| formula | case | method | remark | lower bound on log10 of the ratio of uptake rates, Mo(110) to SiO2, at 150 °C | lower bound on log10 of the ratio of uptake rates, Mo(110) to SiO2, at 250 °C | lower bound on log10 of the ratio of uptake rates, Mo(110) to SiO2, at 350 °C | upper limit of the common logarithm of the uptake rate on Mo(110) divided by that on SiO2, 150 °C | upper limit of the common logarithm of the uptake rate on Mo(110) divided by that on SiO2, 250 °C | upper limit of the common logarithm of the uptake rate on Mo(110) divided by that on SiO2, 350 °C |
|---|---|---|---|---|---|---|---|---|---|
| bare Mo(110) versus amorphous SiO2 with 4.1 OH per nm² | initial uptake of Mo(C6H6)2 after the inhibitor aniline (100 Pa; a full layer wherever it stays), precursor at 10 Pa | transition-state theory on r2SCAN+rVV10 (no better than guessing on published processes) | this method missed its lab check on sticking probabilities; first steps on ideal surfaces, not a film's selectivity; one patch of a glass that a learned potential made; the limits are for a further step that takes 1 s or no time; the slab has a lower form; this approach missed its lab check on selectivity; uptake on Mo(110) is rough; uptake on SiO2 may be too low | -15.2 | -12.4 | -10.4 | -12.3 | -7.4 | -4.1 |